Computed values

WNbC2 (P31m)
functional: r2SCAN+SOC
theoretical VBM–CBM gap: 0.0 eV

ordered Si0.4375Ge0.5625 (P3m1), uniaxially strained by +0.8% along [0001]
functional: GW (G0W0 from r2SCAN)
theoretical VBM–CBM gap: 0.7 eV

AlGeSb (R-3m)
functional: HSE06
theoretical VBM–CBM gap: 0.0 eV

Ru3As10P2 (P-1)
functional: r2SCAN+D3(BJ)-ATM
theoretical VBM–CBM gap: 0.7 eV